Simulation summary

Compound  Case  Theory  Remark  Result
otherwise chlorine-terminated Si(001) 2x1 surface with rebonded SB-type steps  reaction CH3* + H* → CH4(g) (recombinative desorption) at two neighbouring rebonded atoms at a step's foot (Si-CH3 and Si-H), surface supercell of 4.73 nm²  rev-vdW-DF2//r2SCAN+rVV10  r2SCAN+rVV10 missed its lab check on barriers; a state with two lone dangling bonds may have a lower, spin-polarized form  activation barrier 2.79 eV; reverse barrier (from the adsorbed products) 0.77 eV
hydroxylated α-cristobalite SiO2(101) with 4.9 single silanols per nm²  reaction O-HfCl3* + Me2NNH2 → O-HfCl2(NHNMe2)* + HCl (co-reactant's ligand exchange; following O-H* + HfCl4 → O-HfCl3* + HCl; the grafted Hf is bonded to one O and one OH of the surface), surface supercell of 1.63 nm²  ωB97M-V//r2SCAN+rVV10  r2SCAN+rVV10 missed its lab check on barriers; a barrierless path may exist; a lower path may exist; the saddle may be that of another motion  activation barrier (from the adsorbed state) 1.08 eV; transition-state energy (relative to the separated reactants) -0.20 eV; reverse barrier (from an intermediate) 0.34 eV; overall barrier (largest rise from any state to a later one, desorption included) 1.44 eV